ZrPbO4 [I-4m2] by MS1 (remark: doubtful: the cell and its end members may not have kept one structure) → formation energy referenced to the I41/amd phases of PbO2 and ZrO2 25.02 meV atom⁻¹